Task: estimate the r²SCAN+D3(BJ) result for a neutral In-on-Zr antisite in Zr4InGe (P4/mcc) (24-atom cell, from the pure elements).
Answer: E_f 0.92 eV

Task: estimate the r2SCAN result for the (10-10) surface of NbCr2 (P63/mmc) (8.4 Å film).
Answer: density of states within about 0.2 eV of the Fermi energy 1.019 states/eV per atom

Task: estimate the PBEsol result for K4Li2AlGaP4 (I222) (remark: doubtful).
Answer: hole eff. mass (directional harmonic avg.) 1.650 m0

Q: What does HSE06 give for germanium at the carbon position (site 4 of 8) in trigonal Ta4MoSi3C8 (P3m1) (sublattice concentration 1/24) (remark: doubtful: it includes the strain energy of another functional's geometry)?
A: The substitutional energy is 0.07 eV.

Q: What does HSE06 give for hexagonal Zr3Au3Cu2 (10-10) (P-62m) (17.8 Å thin film)?
A: The theoretical electronic band gap is 0.00 eV.

Q: What does SevenNet-l3i5+D3(BJ) (machine-learned potential) give for oxygen at the fluorine position (2-fold site) in rhombohedral NaAgTl2F6 (R3) (sublattice concentration 1/18)?
A: The substitutional energy is 2.46 eV.

Task: estimate the HSE06 result for a (100) film of FePt2Ni (about 9 Å thick, with Co for the outermost Fe).
Answer: net spin moment 1.17 μB/atom

Q: What does PBEsol give for Ca4YIn5 (P4/mmm) (remark: without LO-TO splitting)?
A: The ω_max(Γ) is 185 1/cm.

Task: estimate the HSEsol+SOC result for tetragonal Sc2IrO6 (001) (P42/mnm) (4.7 Å thin film).
Answer: vacuum work function 4.05 eV

Q: What does r²SCANh give for Cu substituting for Ag in SrCaAgBi (F-43m) (1 in 8) (remark: doubtful)?
A: The theoretical largest energy gap near the Fermi level is 0.468 eV and the theoretical energy of the lowest unoccupied state relative to the highest occupied state is 0.468 eV.

Task: estimate the r2SCAN result for a neutral gallium interstitial in monoclinic InCrGaF6 (C2) (27-atom simulation cell).
Answer: total magnetic moment per cell 11 μB and highest spin moment of any atom 3.259 μB

Q: What does HSE06 give for a (001)-oriented film of LaPtGa2 (roughly 9 angstroms thick, using the ordered phase's crystallographic axes, outermost gallium atoms replaced by indium)?
A: The theoretical electronic band gap is 0.00 eV.